Relaxed structures from a DFT study of interstitial Pd at the 30° Shockley partial in Ge (Fd-3m)

They can include metastable forms and reference structures, such as a clean host or a free molecule. Learned potentials proposed many of the starting structures, and made any amorphous part.

The defect in the dipole's cell (Ge576Pd), relaxed in r2SCAN:
577
Lattice="21.4749 -19.7064 0.976 20.3655 19.7064 -0.8394 0 0 16.0607" pbc="T T T"
Ge 12.518 9.415 -0.331
Ge 28.77 10.257 -0.282
Ge 17.226 6.144 -0.161
Ge 26.494 6.964 -0.191
Ge 26.472 9.414 -0.199
Ge 14.86 10.222 -0.206
Ge 14.891 12.687 -0.175
Ge 21.942 2.86 -0.053
Ge 17.28 3.686 -0.094
Ge 24.245 3.686 -0.081
Ge 24.189 6.14 -0.137
Ge 19.548 6.958 -0.133
Ge 19.527 9.416 -0.147
Ge 21.847 10.234 -0.145
Ge 21.855 12.693 -0.113
Ge 17.228 13.512 -0.117
Ge 24.169 13.514 -0.142
Ge 24.207 15.971 -0.075
Ge 17.309 15.974 -0.027
Ge 19.641 16.808 -0.011
Ge 19.745 -0.416 0.086
Ge 15.2 0.405 0.073
Ge 22.044 0.405 0.063
Ge 12.935 -0.429 0.153
Ge 12.969 -2.899 0.286
Ge 26.86 -2.862 0.281
Ge 29.324 -6.958 0.429
Ge 10.747 -6.3 0.459
Ge 31.663 -6.111 0.545
Ge 10.74 -3.894 0.458
Ge 31.641 -3.623 0.456
Ge 8.41 -7.019 0.583
Ge 6.143 -2.894 0.702
Ge 34.025 -2.838 0.858
Ge 6.205 -0.408 0.877
Ge 3.949 0.428 0.976
Ge 41.309 -0.426 1.116
Ge 39.029 0.42 1.177
Ge 4.234 2.886 1.203
Ge 34.262 -0.385 1.329
Ge 6.603 3.686 1.282
Ge 6.648 6.153 1.369
Ge 34.564 3.783 1.5
Ge 34.583 6.219 1.542
Ge 8.998 6.937 1.582
Ge 11.349 10.259 1.648
Ge 32.262 3.003 1.718
Ge 13.714 6.133 1.75
Ge 29.954 7.019 1.672
Ge 29.942 9.457 1.695
Ge 9.601 -0.652 1.792
Ge 11.436 2.809 1.754
Ge 13.756 3.668 1.833
Ge 27.664 6.161 1.807
Ge 16.044 6.952 1.833
Ge 16.034 9.414 1.814
Ge 25.314 10.228 1.819
Ge 25.314 12.678 1.845
Ge 18.459 2.862 1.938
Ge 25.414 2.868 1.929
Ge 20.771 3.68 1.943
Ge 27.705 3.708 1.864
Ge 20.714 6.136 1.884
Ge 23.026 6.956 1.872
Ge 23.003 9.41 1.859
Ge 18.362 10.233 1.859
Ge 18.38 12.695 1.892
Ge 20.706 13.516 1.906
Ge 30.096 -0.401 2.027
Ge 25.54 0.412 2.026
Ge 20.765 15.974 1.986
Ge 23.084 16.807 1.961
Ge 16.287 -0.419 2.134
Ge 23.243 -0.417 2.065
Ge 11.75 0.383 2.133
Ge 18.586 0.408 2.092
Ge 18.772 -16.812 2.194
Ge 21.093 -15.983 2.173
Ge 21.141 -13.524 2.248
Ge 21.057 -3.69 2.213
Ge 16.419 -2.875 2.225
Ge 23.365 -2.872 2.219
Ge 16.527 -12.682 2.306
Ge 23.466 -12.707 2.264
Ge 16.524 -10.233 2.332
Ge 23.48 -10.246 2.296
Ge 18.835 -9.417 2.293
Ge 25.809 -9.433 2.345
Ge 18.81 -6.963 2.28
Ge 25.795 -6.969 2.324
Ge 14.171 -6.162 2.346
Ge 21.122 -6.146 2.27
Ge 14.127 -3.709 2.291
Ge 28.081 -3.682 2.319
Ge 28.124 -6.149 2.406
Ge 9.582 -3.008 2.432
Ge 30.407 -2.831 2.398
Ge 32.244 0.644 2.351
Ge 30.493 -10.284 2.513
Ge 11.895 -9.456 2.456
Ge 11.881 -7.018 2.479
Ge 32.846 -6.964 2.583
Ge 7.255 -6.214 2.61
Ge 7.278 -3.776 2.654
Ge 35.193 -6.166 2.785
Ge 7.581 0.375 2.801
Ge 35.232 -3.695 2.856
Ge 37.608 -2.896 2.946
Ge 2.839 -0.426 2.979
Ge 0.558 0.418 3.041
Ge 37.898 -0.436 3.169
Ge 35.639 0.398 3.258
Ge 7.802 2.823 3.271
Ge 35.7 2.886 3.446
Ge 10.177 6.078 3.626
Ge 33.427 7.02 3.568
Ge 10.174 3.582 3.687
Ge 31.098 3.889 3.689
Ge 31.091 6.296 3.689
Ge 12.514 6.933 3.729
Ge 12.518 9.416 3.684
Ge 28.786 10.244 3.732
Ge 26.504 6.971 3.823
Ge 26.477 9.422 3.816
Ge 14.853 10.239 3.805
Ge 14.874 12.713 3.833
Ge 14.951 2.852 3.885
Ge 28.87 2.892 3.864
Ge 17.273 3.676 3.925
Ge 24.25 3.686 3.933
Ge 17.221 6.135 3.857
Ge 24.198 6.141 3.877
Ge 19.543 6.954 3.883
Ge 19.528 9.413 3.867
Ge 21.848 10.234 3.871
Ge 21.863 12.692 3.9
Ge 17.215 13.518 3.901
Ge 24.181 13.515 3.871
Ge 24.233 15.973 3.936
Ge 28.906 0.42 4.002
Ge 21.948 2.863 3.961
Ge 17.266 15.98 3.982
Ge 19.607 16.808 4.001
Ge 19.791 -0.413 4.091
Ge 26.64 -0.414 4.08
Ge 15.074 0.401 4.122
Ge 22.088 0.409 4.069
Ge 22.224 -16.816 4.172
Ge 17.637 -15.978 4.224
Ge 24.563 -15.986 4.196
Ge 17.588 -3.694 4.233
Ge 24.554 -3.696 4.245
Ge 19.887 -2.868 4.206
Ge 12.767 -0.455 4.232
Ge 17.671 -13.52 4.292
Ge 24.621 -13.525 4.275
Ge 19.987 -12.7 4.265
Ge 26.961 -12.715 4.342
Ge 19.992 -10.242 4.296
Ge 15.366 -9.418 4.35
Ge 22.312 -9.426 4.3
Ge 15.343 -6.969 4.342
Ge 22.29 -6.967 4.286
Ge 24.612 -6.154 4.315
Ge 17.648 -6.147 4.288
Ge 12.97 -2.902 4.308
Ge 26.87 -2.864 4.284
Ge 13.066 -10.257 4.433
Ge 26.986 -10.245 4.367
Ge 29.334 -6.949 4.441
Ge 29.326 -9.434 4.49
Ge 10.698 -6.169 4.484
Ge 31.674 -6.098 4.544
Ge 10.682 -3.707 4.491
Ge 31.686 -3.604 4.474
Ge 8.405 -7.016 4.6
Ge 6.19 -2.924 4.709
Ge 6.406 -0.458 4.823
Ge 34.078 -2.857 4.87
Ge 4.107 0.409 4.94
Ge 32.314 0.638 4.922
Ge 34.454 -0.422 5.243
Ge 41.233 -0.425 5.169
Ge 38.948 0.416 5.24
Ge 4.258 2.878 5.206
Ge 6.619 3.679 5.277
Ge 6.659 6.149 5.373
Ge 34.587 3.78 5.473
Ge 34.592 6.218 5.546
Ge 32.292 2.993 5.593
Ge 9.004 6.937 5.591
Ge 29.949 7.027 5.732
Ge 29.94 9.462 5.734
Ge 11.347 10.267 5.66
Ge 11.405 2.791 5.784
Ge 13.704 6.12 5.769
Ge 27.66 6.159 5.826
Ge 16.035 6.948 5.845
Ge 16.029 9.413 5.821
Ge 25.312 10.227 5.835
Ge 30.268 -0.365 5.928
Ge 25.412 2.869 5.949
Ge 13.739 3.649 5.853
Ge 27.704 3.704 5.868
Ge 20.716 6.138 5.897
Ge 23.028 6.956 5.884
Ge 23.003 9.409 5.874
Ge 18.36 10.23 5.87
Ge 18.382 12.691 5.9
Ge 25.309 12.675 5.867
Ge 20.709 13.515 5.915
Ge 18.463 2.862 5.952
Ge 20.773 3.682 5.956
Ge 20.766 15.975 5.983
Ge 23.091 16.808 5.962
Ge 16.323 -0.421 6.1
Ge 23.224 -0.418 6.109
Ge 18.611 0.409 6.075
Ge 25.515 0.413 6.083
Ge 18.756 -16.815 6.215
Ge 21.081 -15.983 6.194
Ge 21.058 -3.691 6.225
Ge 16.422 -2.876 6.232
Ge 23.367 -2.872 6.228
Ge 21.134 -13.523 6.266
Ge 16.532 -12.68 6.314
Ge 23.461 -12.701 6.282
Ge 16.526 -10.231 6.346
Ge 23.481 -10.24 6.312
Ge 18.837 -9.416 6.309
Ge 18.809 -6.962 6.299
Ge 25.804 -6.96 6.338
Ge 21.121 -6.146 6.287
Ge 14.132 -3.712 6.313
Ge 28.097 -3.662 6.326
Ge 11.575 0.357 6.257
Ge 11.894 -9.457 6.442
Ge 25.812 -9.426 6.362
Ge 11.884 -7.022 6.442
Ge 14.177 -6.165 6.354
Ge 28.137 -6.134 6.416
Ge 30.432 -2.804 6.393
Ge 30.495 -10.282 6.527
Ge 32.838 -6.952 6.597
Ge 7.247 -6.22 6.633
Ge 9.55 -2.997 6.583
Ge 7.256 -3.784 6.705
Ge 35.183 -6.16 6.812
Ge 35.224 -3.688 6.901
Ge 2.907 -0.424 6.931
Ge 7.394 0.413 6.927
Ge 37.589 -2.887 6.977
Ge 0.623 0.418 7.003
Ge 37.756 -0.416 7.234
Ge 9.53 -0.646 7.259
Ge 35.458 0.452 7.339
Ge 7.766 2.846 7.305
Ge 35.66 2.92 7.468
Ge 10.168 6.083 7.644
Ge 33.432 7.02 7.576
Ge 10.155 3.589 7.708
Ge 31.149 3.721 7.671
Ge 31.135 6.179 7.688
Ge 12.507 6.935 7.743
Ge 12.516 9.417 7.695
Ge 28.77 10.259 7.748
Ge 26.493 6.966 7.838
Ge 26.472 9.415 7.831
Ge 14.856 10.23 7.816
Ge 14.884 12.7 7.84
Ge 14.966 2.852 7.897
Ge 28.869 2.893 7.872
Ge 17.28 3.686 7.937
Ge 24.245 3.687 7.949
Ge 17.226 6.144 7.869
Ge 24.189 6.141 7.894
Ge 19.547 6.959 7.898
Ge 19.527 9.417 7.883
Ge 21.847 10.235 7.886
Ge 21.854 12.693 7.917
Ge 17.224 13.514 7.907
Ge 24.169 13.515 7.888
Ge 29.077 0.443 7.957
Ge 21.942 2.86 7.977
Ge 17.292 15.976 7.983
Ge 24.207 15.972 7.955
Ge 19.63 16.808 8.006
Ge 19.743 -0.416 8.116
Ge 26.764 -0.409 8.062
Ge 15.199 0.405 8.104
Ge 22.041 0.405 8.092
Ge 22.238 -16.816 8.177
Ge 17.618 -15.979 8.243
Ge 24.575 -15.988 8.198
Ge 17.582 -3.692 8.249
Ge 19.884 -2.871 8.221
Ge 12.935 -0.428 8.184
Ge 17.662 -13.52 8.309
Ge 24.627 -13.527 8.282
Ge 19.981 -12.701 8.282
Ge 19.993 -10.242 8.311
Ge 22.313 -9.424 8.316
Ge 22.296 -6.965 8.3
Ge 17.638 -6.147 8.305
Ge 24.618 -6.149 8.328
Ge 24.554 -3.689 8.252
Ge 12.969 -2.899 8.317
Ge 26.872 -2.863 8.287
Ge 26.967 -12.723 8.351
Ge 26.987 -10.251 8.38
Ge 13.049 -10.24 8.445
Ge 15.36 -9.424 8.365
Ge 15.332 -6.974 8.359
Ge 29.324 -9.435 8.504
Ge 29.327 -6.951 8.457
Ge 10.746 -6.299 8.49
Ge 10.741 -3.893 8.49
Ge 31.649 -3.599 8.492
Ge 8.409 -7.017 8.614
Ge 31.663 -6.095 8.562
Ge 6.143 -2.893 8.732
Ge 34.021 -2.827 8.895
Ge 6.205 -0.408 8.908
Ge 3.948 0.428 9.006
Ge 41.309 -0.426 9.135
Ge 39.03 0.42 9.192
Ge 4.233 2.886 9.233
Ge 34.269 -0.378 9.349
Ge 6.603 3.686 9.312
Ge 6.648 6.153 9.399
Ge 34.567 3.784 9.517
Ge 34.586 6.22 9.564
Ge 8.997 6.937 9.611
Ge 32.256 3.033 9.72
Ge 29.955 7.021 9.696
Ge 29.942 9.458 9.723
Ge 11.347 10.263 9.672
Ge 9.601 -0.652 9.825
Ge 11.436 2.81 9.784
Ge 13.714 6.135 9.779
Ge 27.666 6.161 9.832
Ge 16.031 9.42 9.839
Ge 25.314 10.229 9.849
Ge 13.756 3.669 9.863
Ge 27.71 3.708 9.886
Ge 20.714 6.137 9.914
Ge 16.042 6.957 9.86
Ge 23.027 6.956 9.903
Ge 23.003 9.41 9.89
Ge 18.36 10.237 9.887
Ge 18.377 12.699 9.919
Ge 25.314 12.678 9.875
Ge 20.703 13.518 9.935
Ge 25.547 0.412 10.047
Ge 18.459 2.862 9.969
Ge 25.418 2.868 9.955
Ge 20.771 3.681 9.973
Ge 20.757 15.977 10.009
Ge 23.079 16.808 9.988
Ge 23.248 -0.416 10.089
Ge 30.109 -0.404 10.051
Ge 18.586 0.408 10.122
Ge 18.769 -16.813 10.22
Ge 21.091 -15.984 10.201
Ge 21.061 -3.69 10.238
Ge 23.371 -2.871 10.24
Ge 16.287 -0.419 10.165
Ge 11.749 0.384 10.164
Ge 21.139 -13.525 10.277
Ge 16.528 -12.68 10.334
Ge 23.465 -12.708 10.293
Ge 23.479 -10.247 10.326
Ge 18.837 -9.416 10.322
Ge 18.811 -6.962 10.309
Ge 21.124 -6.145 10.298
Ge 14.128 -3.709 10.322
Ge 28.057 -3.684 10.333
Ge 16.42 -2.874 10.255
Ge 32.255 0.678 10.323
Ge 16.525 -10.231 10.361
Ge 25.808 -9.435 10.375
Ge 25.795 -6.971 10.354
Ge 14.172 -6.162 10.376
Ge 28.123 -6.15 10.436
Ge 30.372 -2.842 10.419
Ge 30.492 -10.284 10.542
Ge 11.896 -9.455 10.485
Ge 11.881 -7.017 10.51
Ge 9.582 -3.008 10.464
Ge 32.842 -6.957 10.607
Ge 7.255 -6.215 10.642
Ge 7.277 -3.777 10.686
Ge 35.193 -6.175 10.813
Ge 7.579 0.376 10.832
Ge 35.254 -3.706 10.853
Ge 37.621 -2.896 10.973
Ge 2.834 -0.426 11.008
Ge 0.55 0.416 11.068
Ge 37.915 -0.437 11.188
Ge 35.666 0.417 11.249
Ge 7.802 2.823 11.302
Ge 35.701 2.9 11.471
Ge 33.432 7.019 11.595
Ge 10.173 3.583 11.717
Ge 31.097 3.901 11.709
Ge 10.177 6.079 11.655
Ge 31.092 6.306 11.715
Ge 12.516 9.42 11.712
Ge 12.512 6.936 11.758
Ge 26.478 9.42 11.846
Ge 14.854 10.238 11.833
Ge 28.788 10.24 11.763
Ge 14.951 2.853 11.915
Ge 28.869 2.902 11.889
Ge 17.219 6.138 11.885
Ge 24.2 6.14 11.907
Ge 19.542 6.955 11.913
Ge 26.505 6.97 11.852
Ge 19.526 9.415 11.897
Ge 21.846 10.235 11.9
Ge 14.878 12.71 11.865
Ge 21.861 12.694 11.93
Ge 17.218 13.519 11.932
Ge 24.179 13.515 11.901
Ge 28.91 0.434 12.009
Ge 21.951 2.862 11.99
Ge 17.273 3.678 11.955
Ge 24.253 3.684 11.961
Ge 17.272 15.981 12.016
Ge 24.228 15.974 11.965
Ge 19.61 16.809 12.032
Ge 19.794 -0.413 12.119
Ge 26.643 -0.406 12.104
Ge 22.092 0.408 12.095
Ge 22.22 -16.818 12.201
Ge 24.559 -15.989 12.225
Ge 19.894 -2.868 12.235
Ge 15.075 0.402 12.152
Ge 17.638 -15.972 12.252
Ge 17.674 -13.515 12.321
Ge 24.617 -13.529 12.305
Ge 19.989 -12.698 12.294
Ge 19.993 -10.24 12.326
Ge 22.312 -9.426 12.33
Ge 22.289 -6.967 12.316
Ge 24.611 -6.156 12.345
Ge 17.65 -6.147 12.318
Ge 17.592 -3.693 12.263
Ge 24.546 -3.696 12.272
Ge 12.97 -2.902 12.339
Ge 26.855 -2.858 12.3
Ge 12.767 -0.455 12.263
Ge 26.956 -12.721 12.371
Ge 26.979 -10.254 12.397
Ge 15.368 -9.417 12.379
Ge 15.345 -6.968 12.371
Ge 13.069 -10.258 12.461
Ge 29.318 -9.445 12.52
Ge 29.324 -6.964 12.473
Ge 10.699 -6.171 12.514
Ge 10.683 -3.708 12.521
Ge 31.615 -3.666 12.47
Ge 8.406 -7.019 12.631
Ge 31.67 -6.137 12.59
Ge 6.186 -2.924 12.738
Ge 32.395 0.78 12.841
Ge 34.231 -2.918 12.923
Ge 6.402 -0.458 12.854
Ge 4.101 0.408 12.971
Ge 41.229 -0.424 13.201
Ge 4.256 2.877 13.236
Ge 34.591 -0.377 13.281
Ge 38.942 0.416 13.275
Ge 6.617 3.678 13.308
Ge 6.657 6.148 13.403
Ge 34.6 3.796 13.512
Pd 32.349 -1.504 13.621
Ge 32.29 3.06 13.644
Ge 34.602 6.23 13.577
Ge 9.003 6.936 13.622
Ge 11.349 10.262 13.693
Ge 11.404 2.792 13.814
Ge 13.703 6.122 13.799
Ge 29.952 7.021 13.766
Ge 29.942 9.458 13.767
Ge 13.738 3.651 13.883
Ge 27.704 3.706 13.899
Ge 20.716 6.138 13.926
Ge 27.661 6.16 13.857
Ge 16.035 6.948 13.876
Ge 23.029 6.955 13.913
Ge 16.029 9.414 13.853
Ge 23.002 9.409 13.903
Ge 18.36 10.23 13.902
Ge 25.313 10.226 13.865
Ge 18.383 12.691 13.932
Ge 25.308 12.675 13.896
Ge 20.708 13.516 13.946
Ge 30.169 -0.342 13.972
Ge 18.464 2.863 13.981
Ge 25.412 2.868 13.98
Ge 20.775 3.682 13.985
Ge 20.765 15.976 14.017
Ge 23.09 16.809 13.993
Ge 16.325 -0.421 14.129
Ge 23.225 -0.417 14.138
Ge 18.614 0.409 14.104
Ge 25.516 0.413 14.112
Ge 18.752 -16.815 14.245
Ge 21.078 -15.985 14.224
Ge 21.131 -13.527 14.296
Ge 16.541 -12.671 14.344
Ge 23.456 -12.708 14.312
Ge 23.473 -10.248 14.343
Ge 18.84 -9.412 14.34
Ge 18.811 -6.96 14.329
Ge 21.123 -6.145 14.317
Ge 14.134 -3.712 14.343
Ge 21.061 -3.689 14.257
Ge 16.425 -2.876 14.262
Ge 23.37 -2.871 14.262
Ge 11.575 0.357 14.287
Ge 16.53 -10.224 14.376
Ge 25.802 -9.44 14.392
Ge 25.789 -6.978 14.37
Ge 14.178 -6.165 14.384
Ge 28.118 -6.161 14.448
Ge 28.013 -3.697 14.361
Ge 30.33 -2.885 14.449
Ge 11.896 -9.46 14.473
Ge 11.886 -7.024 14.472
Ge 30.493 -10.284 14.557
Ge 32.848 -6.96 14.644
Ge 9.549 -2.998 14.612
Ge 7.247 -6.221 14.663
Ge 7.254 -3.785 14.734
Ge 35.201 -6.18 14.857
Ge 35.291 -3.718 14.973
Ge 37.625 -2.886 15.03
Ge 2.902 -0.423 14.964
Ge 0.616 0.417 15.037
Ge 7.393 0.413 14.956
Ge 9.53 -0.646 15.287
Ge 37.76 -0.412 15.282
Ge 7.765 2.846 15.336
Ge 35.475 0.49 15.404
Ge 35.67 2.947 15.515
Ge 33.433 7.017 15.61
Ge 10.155 3.589 15.739
Ge 31.14 3.711 15.738
Ge 10.168 6.082 15.676
Ge 31.137 6.174 15.729
Ge 12.507 6.933 15.776
Ge 14.966 2.853 15.927
Ge 28.855 2.891 15.909
Ge 29.05 0.442 16.013
Ge 26.747 -0.41 16.102
Ge 22.235 -16.817 16.209
Ge 24.573 -15.99 16.229
Ge 17.628 -15.968 16.278
Ge 17.668 -13.512 16.342
Ge 24.625 -13.529 16.313
Ge 19.985 -12.697 16.314
Ge 19.994 -10.24 16.343
Ge 22.313 -9.424 16.348
Ge 22.293 -6.965 16.332
Ge 17.638 -6.147 16.336
Ge 17.583 -3.692 16.28
Ge 24.545 -3.691 16.296
Ge 19.885 -2.87 16.252
Ge 26.966 -12.726 16.382
Ge 26.984 -10.255 16.41
Ge 15.361 -9.425 16.396
Ge 15.332 -6.974 16.39
Ge 24.614 -6.151 16.361
Ge 13.05 -10.242 16.477
Ge 29.322 -9.441 16.535
